Within SCAN+rVV10, Sc2Cu2In(100) in P4/mbm (14.3 Å thick layer) is found to have an electron work function of 3.53 eV.
A (110)-oriented film of Y3Au2Zn (with a thickness of about 13 Å) was studied in HISS, where its electron work function equals 3.50 eV.
Within PBEsol, HfIrCuAl(110) in F-43m (6.6 Å thick layer) is found to have an electron work function of 4.18 eV.
Ta2Se3(110) in P21/m (11.9 Å thick layer) was studied in PBEsol, where its electron work function equals 3.49 eV.
Within WC, YZr3(10-11) in P63/mmc (7.7 Å thick layer) is found to have an electron work function of 2.81 eV.
The (11-20) surface of CoMoP2 in P63/mmc (8.2 Å film) was studied in N12, where its electron work function equals 4.45 eV.
TiCo(001) in Cmcm (6.0 Å thick layer) was studied in LDA, where its electron work function equals 4.36 eV.
The (11-20) surface of InSnSb in R3m (8.5 Å film) was studied in HSE06, where its electron work function equals 4.41 eV.
Within MGGAC, ThCr2Si2-type SrRh2As2(100) (4.0 Å thick layer) is found to have an electron work function of 4.71 eV.
A (0001)-oriented film of Mg4IrCu2 (about 14 Å thick, orientation given in the ordered crystal's axes, with cadmium in place of the outermost magnesium) was studied in optB88-vdW, where its electron work function equals 4.11 eV.
Within WC, Pt7Cu5(010) in C2/m (12.1 Å thick layer) is found to have an electron work function of 5.00 eV.
ZrPtSi2(001) in Cmcm (3.9 Å thick layer) was studied in HSE06, where its electron work function equals 4.44 eV.
A (001)-oriented film of Zr3Se4 (thickness of about 12 Å, with substitution of the outermost Se by Te) was studied in r²SCAN, where its electron work function equals 4.62 eV.
Within r²SCAN, the (001) surface of MoRh2 in Pnma (12.3 Å film) is found to have an electron work function of 4.28 eV.
Within HSE06, Ti7Mn2(110) in C2/m (11.5 Å thick layer) is found to have an electron work function of 3.52 eV.
Within r²SCAN, TaMo6(0001) in R-3m (12.7 Å thick layer) is found to have an electron work function of 4.02 eV.
The (110) surface of La5P4S in I4/mmm (11.9 Å film) was studied in r²SCAN-L, where its electron work function equals 2.88 eV.
Within PBEsol, Rh2ZnSn4(10-11) in R-3m (3.7 Å thick layer) is found to have an electron work function of 4.30 eV.
Hf8Sn(100) in I4/mmm (9.5 Å thick layer) was studied in vdW-DF-C09, where its electron work function equals 3.10 eV.
Within PBEsol, a (100)-oriented film of NiS2 (thickness of about 9 Å, with substitution of the outermost S by Se) is found to have an electron work function of 4.89 eV.
Within vdW-DF3-opt1, the (010) surface of Cs2ZnSi in Cmcm (19.4 Å film) is found to have an electron work function of 2.21 eV.
Within HSE06, the (100) surface of FeCo4Ni8 in C2/m (3.9 Å film) is found to have an electron work function of 3.97 eV.
Within r²SCAN, neutral antisite nickel on the selenium sublattice (Ni_Se) in a sheet of Ni5SiSe2 (cell size N_atoms = 32) (remark: doubtful) is found to have an electron work function of 4.38 eV.
A (110)-oriented film of NiFe (around 9 Å thick, {100} surface in the parent cubic setting, substitutional Co on the outermost Fe sites) was studied in PBEsol, where its electron work function equals 4.71 eV.
Within r²SCAN+SOC, Ta7Ir6(10-11) in R-3m (13.4 Å thick layer) is found to have an electron work function of 4.57 eV.
Within PBEsol, V4AgGaC2(11-20) in P-6m2 (4.3 Å thick layer) is found to have an electron work function of 4.12 eV.
Ta2VRu5(100) in Pbam (13.3 Å thick layer) was studied in r²SCAN, where its electron work function equals 4.06 eV.
Within HSE03, Sc4PdAg3(110) in P4/mmm (11.8 Å thick layer) is found to have an electron work function of 3.55 eV.
A chlorine-for-selenium substitution (Cl_Se) in a sheet of PtTa2S4Se2 (1 in every 10 substituted) was studied in GAM, where its electron work function equals 5.02 eV.
Within HSEsol, PdNiCu2(11-20) in R-3m (7.8 Å thick layer) (remark: doubtful) is found to have an electron work function of 4.47 eV.
C54 RuAl2(001) (11.0 Å thick layer) was studied in LDA, where its electron work function equals 4.54 eV.
A (110) film of MoIr (about 10 Å thick ({100} on the underlying cubic axes), with Rh for the outermost Ir) was studied in r²SCAN, where its electron work function equals 4.39 eV.